First-principles data

[ωB97M-V/C-PCM//B3LYP-D4] wet-etch step in which aqueous HF2⁻ breaks the Si-O bond of the SiO2 cluster model Si(OH)3-OSi(OH)3, 4 further explicit waters, etchant at 1 mol/L, associative path (remark: this method missed its lab check; the change with temperature is unreliable): lg(k/s⁻¹) per bond from Eyring theory at 80 °C and c(etchant) = 1 mol/L = 6.2
[PBE0-D3(BJ)//ωB97X-D3(BJ)] gaseous MoF, name: molybdenum monofluoride (remark: not checked against measurements): vertical ionization energy = 8.11 eV, adiabatic ionization energy = 8.05 eV, EA (vertical) = 0.64 eV